rhombohedral Mg<sub>2</sub>NiPdO<sub>6</sub> (space group R3, rhombohedral) by DFT (PBEsol) (remark: doubtful: two programs disagree under PBEsol) => hole mass (harmonic mean over directions) 3.871 m_e
trigonal UBi<sub>2</sub>O<sub>6</sub> (space group P-3m1, trigonal), lead at the bismuth position (Pb<sub>Bi</sub>), 1 in 8 by r2SCAN meta-GGA (remark: doubtful: it includes the strain energy of another functional's geometry) => substitution energy 1.06 eV
triclinic BaV<sub>2</sub>F<sub>12</sub> (space group P1, triclinic), nanosheet, 1 layer by HSE06+D3(BJ) => ionization potential 11.61 eV
tetragonal La<sub>2</sub>MnReIn<sub>10</sub> (space group I4/mmm, tetragonal) by rMS-RPBEl => density of states within about 0.4 eV of the Fermi level 0.549 states/eV per atom, spin polarisation near the Fermi level -25.97 %, largest spin moment on one atom 3.388 μB
tetragonal MgZnTe<sub>2</sub>(1 1 0) surface (space group I-42d, tetragonal), 20.0 Å film by r2SCAN meta-GGA => ionization potential 5.75 eV
tetragonal RbCuCl<sub>3</sub> (rubidium copper trichloride) (space group I4/mcm, tetragonal), (1 0 0) surface plane, 10.5 Å film by BEEF-vdW (remark: doubtful: the k-mesh, or the interpolation on it, may be too coarse) => density of states within about 0.2 eV of the Fermi level 0.105 states/eV per atom
monoclinic CuAg<sub>4</sub>Au<sub>3</sub>Al (space group Cm, monoclinic) by PET-OMat-S (machine-learned potential) => transverse speed of sound in a polycrystal 1.335 km/s, elastic Debye temperature 175.5 K
rhombohedral HgB<sub>2</sub>SnO<sub>6</sub> (space group R-3, rhombohedral), neutral oxygen vacancy (V<sub>O</sub>), 40-atom cell by DD-RSH-CAM => calculated widest gap near the Fermi level 3.891 eV, calculated gap between filled and empty levels 3.891 eV
tetragonal K<sub>2</sub>CdGeSe<sub>4</sub>(1 0 0) surface (space group I-42m, tetragonal), 7.9 Å film by HSE06 hybrid DFT => calculated smallest direct gap 3.224 eV
Ti5TaSb2 (space group P-4m2) by r2SCAN meta-GGA => calculated band gap 0.00 eV
monoclinic BaLa<sub>5</sub>Sb<sub>6</sub> (space group C2/m, monoclinic) by DFT (PBEsol) => elastic Debye temperature 193.8 K
V (space group Im-3m), Na substituting for V, 1 in 32 by HSE06 hybrid DFT (remark: doubtful: it includes the strain energy of another functional's geometry) => substitution energy 4.03 eV
orthorhombic Ta<sub>3</sub>MoSi<sub>2</sub>(1 1 0) surface (space group Fmm2, orthorhombic), 8.7 Å film by DFT-LDA => density of states within about 0.2 eV of the Fermi level 0.709 states/eV per atom
tetragonal Pd<sub>5</sub>Ag<sub>2</sub>Te (space group I4mm, tetragonal) by r2SCAN+D3(BJ)-ATM+SOC => density of states within about 0.4 eV of the Fermi level 0.426 states/eV per atom
tetragonal Ni<sub>2</sub>AuIn<sub>2</sub>(1 0 0) surface (space group P4/mbm, tetragonal), 3.4 Å film by DFT (PBEsol) => density of states within about 0.2 eV of the Fermi level 0.818 states/eV per atom
In2AlSb3 (space group Pmmn) by HSE12s => density of states within about 0.4 eV of the Fermi level 0.289 states/eV per atom